Simulation summary

formula; space group; system; functional; result
Ca2SrF6; I4/mmm; +2% biaxial strain in the (001) plane; PBE0; calculated energy gap 9.45 eV
VGaAg2Te4; I-4; -; BLYP; calculated energy gap 0.32 eV
Pt5CoFe2; P4/mmm; on the lattice of Fe2CoNi5; PW91; "mean density of states in a window of roughly ±0.2 eV centred on EF 0.902 states/eV per atom; degree of spin polarisation around EF -25.32 %; largest atomic spin magnetic moment 2.625 Bohr magnetons"
Ba2TiMoO6; Fm-3m; -; CHGNet 0.3.0 (machine-learned potential); lowest Γ-point phonon frequency excluding acoustic modes (imaginary reported as negative) 33.34 cm-1